Computed values

* MnAu5 (space group P-62m), at 3 GPa: TM atomic volume 16.4 Å³/atom
* Ruddlesden-Popper Ba2ZrO4 (space group I4/mmm), -1% uniaxial strain along [100]: PET-MAD-S 1.6 (machine-learned potential) κ$_l$,avg (300 K) 4.169 W m-1 K-1, phonon thermal conductivity κ$_{ph}$ in the plane normal to c at 300 K 4.661 W m-1 K-1, c-axis component of the lattice thermal conductivity tensor at 300 K 3.186 W m-1 K-1, Tr(κ$_L$)/3 at 300 K with zero isotopic mass variance 4.187 W m-1 K-1
* TiMo2AlC2 (space group P63/mmc): PET-MAD-S 1.6 (machine-learned potential) lowest Γ-point phonon frequency excluding acoustic modes (imaginary reported as negative) 61.22 cm⁻¹
* In$_2$Ba$_3$As$_2$P$_2$ (space group C2, monoclinic): r2SCAN static k value 19.5
* ZnPdPtTi (space group I$\bar{4}$m2, tetragonal): PBEsol formation energy per atom -0.75 eV per atom
* L21 InCu$_2$Lu: LDA density of states N(E) averaged over approximately E$_F$ ± 0.2 eV 0.321 states/eV per atom, mean magnitude of the group velocity on the Fermi surface 7.184 10⁵ m/s
* ordered LiIn$_{0.5}$Ga$_{0.5}$S$_2$ (space group I$\bar{4}$, tetragonal), at 8 GPa: PBEsol static k value 7.8
* La$_2$CN$_2$O$_2$ (space group P$\bar{3}$m1, trigonal): PBEsol lowest Γ-point phonon frequency excluding acoustic modes (imaginary reported as negative) 90.64 cm⁻¹, κ$_l$,avg (300 K) 8.573 W m-1 K-1, phonon thermal conductivity κ$_{ph}$ in the plane normal to c at 300 K 10.38 W m-1 K-1, c-axis component of the lattice thermal conductivity tensor at 300 K 4.952 W m-1 K-1, Tr(κ$_L$)/3 at 300 K with zero isotopic mass variance 8.573 W m-1 K-1
* TaNb$_2$VC$_4$ (space group Pmmm, orthorhombic): PET-MAD-S 1.6 (machine-learned potential) lowest Γ-point phonon frequency excluding acoustic modes (imaginary reported as negative) 90.53 cm⁻¹
* AgLi$_3$Cl$_4$ (space group R3m, rhombohedral), under biaxial strain of +2% in the (0001) plane, other dimensions fixed: optB86b-vdW calculated minimum direct band gap 2.655 eV
* wurtzite BeS, (11$\bar{2}$0) in-plane biaxial strain of +0.75%: PBEsol atomic volume 14.3 Å³/atom
* SnAgNi (space group I4/mmm, tetragonal): PBEsol bulk modulus 107 GPa